At the HISS level, phosphorus substituting for silicon with added hydrogen close to the interface between SiO2 and Si(001) (3.7 Å into the Si from interface 1) (remark: one site in one model; the same calculation in HSE06 missed its lab check) shows a transition level above valence band of Si (+2/0) of 0.39 eV.
At the TASK level, a silicon dangling bond with three silicon back bonds near the interface of aluminum-doped HfO2 on SiO2/Si(001) (0.7 Å into the Si from interface 1, the upper (001) face of Si against SiO2) (remark: one site in one model; the same calculation in HSE06 failed its lab check) shows a transition level above valence band of Si (0/-1) of 0.69 eV.